First-principles data

Compound & Space group & Theory & Volume by AFQMC [Å³ per atom] & Correction by AFQMC to the volume [%] & Bulk modulus by AFQMC [GPa] \\
\hline
LiAg2Cl3 & P-3m1 & AFQMC on the volume (with the RPA's size correction) & 19.64 & -1.5 & 44 \\